crystal	method	shortest center-to-ligand Ta-I distance [Å]	longest center-to-ligand Ta-I distance [Å]	intrinsic atomic orbital charge on the central Ta [e]	QTAIM charge on the central Ta [e]
gaseous TaI3	PBE0-D3(BJ)	2.602	2.622	0.68	1.42